A sheet of HfZrS2Te2 (C2/m) (2 layers) was studied in r2SCAN+SOC, where its work function equals 5.04 eV.